Simulation summary

According to GFN1-xTB (tight binding), a substitutional Sn atom (site 1 of 2) in R8 Ge (R-3) (doped with 3.12% tin) has an electronic density of states near the Fermi level (within about 0.4 eV) of 0.177 states/eV per atom.